DFT results

C (carbon) [Fd3̄m, no. 227], 30° Shockley partial dislocation, Burgers vector 1/6⟨112⟩, line along ⟨110⟩, glide plane (111), core structure: shuffle set, without the glide set's core column, dipole array with cores 12 Å apart
functional: HSE06 on r2SCAN geometries
remark: the same calculation in r2SCAN missed its lab check
core energy above that of the lowest structure in r2SCAN: 1.323 eV/Å

Si [Fd-3m], Frank partial of vacancy type, Burgers vector 1/3⟨111⟩, line along ⟨110⟩, fault plane (111), core structure: 5/7 ring, with every atom fourfold, dipole array with cores 16 Å apart
functional: HSE06 on r2SCAN geometries
remark: the same calculation in r2SCAN missed its lab check; the structures' cores lie at unlike spacings
core energy above that of the lowest structure in r2SCAN: 0.077 eV/Å

GaP (gallium phosphide) [F4̄3m, no. 216], non-dissociated screw dislocation, Burgers vector 1/2⟨110⟩, line along ⟨110⟩, core structure: shuffle set, in the middle of a six-membered ring, dipole array with cores 19 Å apart
functional: dielectric-dependent r2SCAN hybrid on r2SCAN geometries
remark: the same calculation in r2SCAN missed its lab check; the lowest core is split in two, so its energy depends on the cell
core energy above that of the lowest structure in r2SCAN: 0.064 eV/Å

InN (indium nitride) [P6₃mc, no. 186], mixed-type threading dislocation with Burgers vector a+c, Burgers vector 1/3⟨11-23⟩, line along [0001], glide plane (1-100), core structure: 5/7 ring, dipole array with cores 21 Å apart
functional: r2SCAN
remark: this method missed its lab check; the cell has little or no gap, so it may not be converged; the lowest core is split in two, so its energy depends on the cell; the structures' cores lie at unlike spacings
core energy above that of the lowest structure in r2SCAN: 0.199 eV/Å

GaSb (gallium antimonide) [F4̄3m, no. 216], full 60° dislocation, Burgers vector 1/2⟨110⟩, line along ⟨110⟩, glide plane (111), core structure: Ga core: glide set, with a 5/7 ring and a single period; Sb core: glide set, with a 5/7 ring and its core atoms paired along the line, dipole array with cores 21 Å apart
functional: dielectric-dependent r2SCAN hybrid on r2SCAN geometries
remark: the same calculation in r2SCAN missed its lab check
core energy above that of the lowest structure in r2SCAN (mean of the Ga and Sb cores): 0.023 eV/Å

AlAs [F-43m], perfect screw dislocation, Burgers vector 1/2⟨110⟩, line along ⟨110⟩, core structure: glide set, reconstructed with a double period, dipole array with cores 20 Å apart
functional: HSE06 on r2SCAN geometries
remark: the same calculation in r2SCAN missed its lab check
core energy above that of the lowest structure in r2SCAN: 0.026 eV/Å

ZnS (zinc sulfide) [F4̄3m, no. 216], full 60° dislocation, Burgers vector 1/2⟨110⟩, line along ⟨110⟩, glide plane (111), core structure: glide set, with a 5/7 ring and a single period, dipole array with cores 19 Å apart
functional: r2SCAN
remark: this method missed its lab check; depends a little on where the elastic correction puts the line; the structures' cores lie at unlike spacings
core energy above that of the lowest structure in r2SCAN (mean of the S and Zn cores): 0.105 eV/Å

CdTe (cadmium telluride) [F4̄3m, no. 216], 30° Shockley partial dislocation, Burgers vector 1/6⟨112⟩, line along ⟨110⟩, glide plane (111), core structure: glide set, unreconstructed, dipole array with cores 22 Å apart
functional: dielectric-dependent r2SCAN hybrid on r2SCAN geometries
remark: the same calculation in r2SCAN missed its lab check
core energy above that of the lowest structure in r2SCAN (mean of the Cd and Te cores): 0.002 eV/Å

Ge [Fd-3m], perfect screw dislocation, Burgers vector 1/2⟨110⟩, line along ⟨110⟩, core structure: shuffle set, in the middle of a six-membered ring, dipole array with cores 19 Å apart
functional: dielectric-dependent r2SCAN hybrid on r2SCAN geometries
remark: the same calculation in r2SCAN missed its lab check; the cell has little or no gap, so it may not be converged; an electronic state is unsure; the lowest core is split in two, so its energy depends on the cell
core energy above that of the lowest structure in r2SCAN: 0.209 eV/Å

GaN (gallium nitride) [P6₃mc, no. 186], threading edge dislocation (TED), Burgers vector 1/3⟨11-20⟩, line along [0001], glide plane (1-100), core structure: 8 ring, dipole array with cores 18 Å apart
functional: dielectric-dependent r2SCAN hybrid on r2SCAN geometries
remark: the same calculation in r2SCAN missed its lab check
core energy above that of the lowest structure in r2SCAN: 0.128 eV/Å

BP (boron phosphide) [F4̄3m, no. 216], interstitial Frank partial, Burgers vector 1/3⟨111⟩, line along ⟨110⟩, fault plane (111), core structure: 5/7 ring, with every atom fourfold, dipole array with cores 16 Å apart
functional: dielectric-dependent r2SCAN hybrid on r2SCAN geometries
remark: the same calculation in r2SCAN missed its lab check; the cell has little or no gap, so it may not be converged; an electronic state is unsure
core energy above that of the lowest structure in r2SCAN (mean of the B and P cores): 0.034 eV/Å

GaAs [F-43m], Frank partial of vacancy type, Burgers vector 1/3⟨111⟩, line along ⟨110⟩, fault plane (111), core structure: 5/7 ring, with every atom fourfold, dipole array with cores 17 Å apart
functional: r2SCAN
remark: this method missed its lab check; the cell has little or no gap, so it may not be converged
core energy above that of the lowest structure in r2SCAN (mean of the As and Ga cores): 0.202 eV/Å